DFT results

Task: estimate the r²SCAN result for a silicon-on-lanthanum substitution in A-type La$_{2}$O$_{3}$ (net spin 1 μB at charge 0 and 0 μB at charge -1, in a metastable form at charge 0) (remark: one charge is never the lowest (negative U)).
Answer: mass-weighted displacement ΔQ between the charge states (0/-1) 2.86 amu^½ Å and largest displacement of an atom between the charge states (0/-1) 0.28 Å

Task: estimate the r²SCAN result for a pair made of a germanium-on-yttrium substitution and a nitrogen-on-oxygen substitution in cubic Y$_{2}$O$_{3}$ (charge 0, on the Y site with 6 O at 2.25 to 2.33 Å, atom: Ge with 1 N at 1.83 Å and 3 O at 1.86 to 1.88 Å, part of the defect).
Answer: Bader charge of Ge (ground state) 2.22 e

Task: estimate the HSE06 result for Br on As's site in Al2SbAs (P-4m2) (an ordered alloy, with the pure elements as reservoirs) (remark: not checked against measurements).
Answer: formation energy with Fermi level in mid gap 1.33 eV, most stable charge with Fermi level in mid gap 2 e, formation energy with Fermi level at valence band top (charge +2) -0.01 eV and formation energy with Fermi level at valence band top (charge +1) 1.12 eV

Q: What does r2SCAN on r2SCAN+rVV10 geometries give for a Mo atom (in C12H31MoN4; bonded to 4 N, and to O of the surface) of reacted Mo(NtBu)2(NMe2)2 (turned into C12H31MoN4 (with H from the slab, on O)) on amorphous Al$_{2}$O$_{3}$ with 7.2 OH groups/nm² (coverage 0.45 per nm²) (remark: one small patch, and a learned potential made the glass; the surface is metastable, as it has a lower form; other products may be lower)?
A: The Bader charge of Mo (ground state) is 2.25 e, the Bader charge of Mo (with the core hole, counting its charge) is 1.92 e and the adsorbate's gain of Bader electrons with the core hole (which overstates the charge transfer) is 0.15.

Q: What does r2SCAN ΔSCF give for an In atom (with a share of the trapped electrons; neighbours O at 2.13, 2.19 and 2.21 Å; nearest metal Ga at 2.80 Å; 4.32 Å from the defect) at interstitial H (charge -1; as a hydroxyl; nearest metals Ga at 2.3 Å, Zn at 2.6 Å, Ga at 2.6 Å, In at 2.8 Å and Zn at 2.9 Å) in non-crystalline In–Ga–Zn oxide with [In]:[Ga]:[Zn] = 1:4:1 (remark: not checked against measurements; a learned potential made the glass; metals trap two of the electrons, and in HSE06 such forms are almost never as stable as charge +1; includes a lasting rearrangement of the glass; without the cell's charged background, about 0.2 eV higher per unit of positive charge)?
A: The core-level In 3d binding-energy shift (relative to its element's mean in the defect-free film) is -0.60 eV.

Task: estimate the RPBE//r2SCAN+rVV10 result for the reaction 1/2 O2(g) → O(surface) on Ge(100)-(2×1), with one Cl on each dimer atom, after adsorbing 18.8 O per nm² (1.28 nm² cell) (remark: r2SCAN+rVV10 missed its lab check on metals; a rebuilt layer, which a real surface needn't reach).
Answer: mean reaction energy (from zero up to this coverage) -2.04 eV and mean reaction energy (from 12.5 per nm² up to this coverage) -2.02 eV

Q: What does DD-r2SCAN give for a pair made of a germanium-on-silicon substitution and hydrogen at an interstitial site in 4H-SiC (on the quasi-cubic site of Si, net spin 1 μB at charge 0 and 0 μB at charge -1) (remark: one charge is never the lowest (negative U); the pair isn't bound at some charges; such barriers missed their lab check, and real ones can be far lower)?
A: The classical capture barrier from the configuration-coordinate curves (electron capture at charge 0) is 0.94 eV, the Marcus capture barrier (electron capture at charge 0) is 0.80 eV and the Marcus capture barrier (hole capture at charge -1) is 0.16 eV.

Task: estimate the r2SCAN+rVV10//rev-vdW-DF2 result for the reaction Zr(CH$_{3}$)$_{2}$* → Zr(CH$_{2}$)(CH$_{3}$)* + H* on Si-terminated ZrSi$_{2}$(021) (axes c < a < b) (remark: the same calculation in rev-vdW-DF2 missed its lab check).
Answer: activation barrier from the adsorbed reactant 0.78 eV

Q: What does PBEsol on HSE06 geometries give for N on O's site next to interstitial Li in α-quartz SiO2 (P3221) (charge +1, spin 1/2, about C1 symmetry, nucleus: O with 2 Si at 1.60 to 1.62 Å, 2.67 Å from the atom with the most spin)?
A: The isotropic ¹⁷O hyperfine coupling a is -0.78 MHz, the axial ¹⁷O hyperfine coupling b (A∥ = a + 2b) is -7.76 MHz, the quadrupole coupling eQVzz/h of ¹⁷O is -4.91 MHz and the net spin on the atom (in its Voronoi cell) is 0.044 electrons.

Q: What does r²SCAN give for germanium-doped AlAs (F-43m) with a dopant concentration of 3.4×10²⁰ atoms/cm³ (1.56% of the arsenic replaced) (periodic array of neutral dopants, at the undoped r2SCAN lattice, no spin-orbit coupling) (remark: not checked against measurements; its carriers are neither clearly free nor bound)?
A: The shift of the conduction band edge on doping (aligned at the host's cores) is 0.021 eV, the spectral weight kept by the conduction band edge is 100 % and the share of the conduction band edge on Ge is 0.5 %.

Task: estimate the ωB97M-V//r2SCAN+rVV10 result for the ligand transfer F* + In(CH3)3 → CH3* + InF(CH3)2, which hands CH3 to a top Zr atom (originally bonded to 6 F) on (100)-oriented β-ZrF$_{4}$ surface (1.54 nm² cell) (remark: not checked against measurements).
Answer: energy of the most strongly bound state found (relative to the separated reactants) -1.42 eV and reaction energy (from the most strongly bound state found to the separated products) 2.53 eV

Q: What does DD-PBE0 on HSE06 geometries give for a pair made of a germanium-on-aluminum substitution and a sulfur-on-nitrogen substitution in wurtzite AlN (P6$_{3}$mc, no. 186) (charge -1, spin 1/2, about Cs symmetry, nucleus: Ge with 2 N at 2.00 Å, 1 S at 2.52 Å and 2 Al at 2.58 Å, part of the defect and with the most spin) (remark: the isotropic part lacks core polarization)?
A: The isotropic ⁷³Ge hyperfine coupling a is -73.5 MHz and the axial ⁷³Ge hyperfine coupling b (A∥ = a + 2b) is -28.5 MHz.

Task: estimate the r2SCAN+rVV10 result for a free-standing (0001) film of 6 cation layers cut from wurtzite (P63mc) ZnO (2×2 cell, with 3 × (F⁻ added on the positive face and H⁺ added on the negative face) per 36 Å² cell) (remark: not checked against measurements).
Answer: mean cation Bader charge in cation layer 1 (counted from the polarization's positive face) 1.39 e, mean cation Bader charge in cation layer 2 (counted from the polarization's positive face) 1.27 e, mean cation Bader charge in cation layer 3 (counted from the polarization's positive face) 1.26 e, mean cation Bader charge in cation layer 4 (counted from the polarization's positive face) 1.26 e, mean cation Bader charge in cation layer 5 (counted from the polarization's positive face) 1.25 e and mean cation Bader charge in cation layer 6 (counted from the polarization's positive face) 1.24 e

Q: What does r2SCAN ΔSCF on r2SCAN+rVV10 geometries give for an N atom (in C8H26N4Zr; bonded to H, 2 C and Zr; donating an H bond to O; one of 2 alike) of reacted Zr(NMe2)4 (turned into C8H26N4Zr (with H2 from the slab, on O)) on hydroxylated monoclinic HfO$_{2}$ (001) facet with 7.6 μ-OH groups per nm² (coverage 0.95 per nm²) (remark: its lab check passed, but had no case like this; other products may be lower)?
A: The core-level N 1s binding energy (from the vacuum level of the adsorbate-free surface, calibrated to one measured line) is 404.53 eV.

Task: estimate the r2SCAN+rVV10 result for the reaction Si-O + HCl → Si-Cl + H-O of one molecule with one Si-O bond in amorphous SiOₓ with x = 1.75 (modelled as Si40O70) (at one 1.65 Å bond picked for a low transition state, with the attacked Si bonded to 3 O and 1 Si, and the leaving O to 2 Si at an angle of 146° to the bond, at the transition state) (remark: the glass is a bond-switching model).
Answer: Bader charge of the attacked Si 2.32 e, Bader charge of the leaving O -1.55 e, Bader charge of the molecule's Cl -0.68 e and Bader charge of the transferred H 0.62 e

Q: What does HISS give for one added water molecule (whole or as two hydroxyls) in amorphous Ga-Zn oxide (Ga:Zn = 1:1) (remark: a learned potential made the glass; not checked against measurements, and a related check on crystals missed)?
A: The standard deviation over sites beside voids of the energy as two hydroxyls less that as the whole molecule is 0.38 eV.